First-principles data

- the reaction CH3CCH* → CH3CC* + H* on Mo(321): harmonic transition-state theory on rev-vdW-DF2 (remark: this method missed its lab check on barriers) log10 k_fwd (s⁻¹) at 200 °C 7.6, log10 k_fwd (s⁻¹) at 300 °C 8.6, log10 k_fwd (s⁻¹) at 400 °C 9.3, log10(k_rev/s⁻¹) at 300 °C, per site at unit coverages 4.5, log10 of the reactive sticking probability at 300 °C 0.0